Simulation summary

Crystal & System & Functional & Remark & Result \\
\hline
amorphous SiO$_{2}$ film surface with an areal OH density of 4.1/nm² & reaction O-[C4H12NSi]* + MoCp2H2 → O-MoH(C5H5)2* + [C4H12NSi]H (MoCp2H2 = bis(cyclopentadienyl)dihydridomolybdenum) at a full inhibitor layer of bis(dimethylamino)dimethylsilane (bound by SiMe2(NMe2)2 + H* → SiC4H12N* + C2H7N; 2.1 per nm²), less one molecule per cell,, 1.45 nm² cell, gas at 10 Pa & transition-state theory on rev-vdW-DF2//r2SCAN+rVV10 & not checked against measurements; an unconfirmed saddle; one patch of a glass that a learned potential made; the reference layer relaxed to a lower form; the slab has a lower form; with estimated vibrations & log10 of the rate constant of the reaction from the adsorbed state in s⁻¹ (250 °C) -14.3 \\
amorphous InGaZnO4 of low density (5.53 g/cm³) & Ga atom (bonded to 4 O; 3.72 Å from the defect) at interstitial H (charge +1; as a hydroxyl; nearest metals Zn at 2.5 Å, Zn at 2.5 Å, In at 2.8 Å, Zn at 3.4 Å and In at 3.5 Å) & HSE06 on r2SCAN geometries & such values missed their lab check; a learned potential made the glass & quadrupole coupling C_Q of ⁷¹Ga 20.6 MHz \\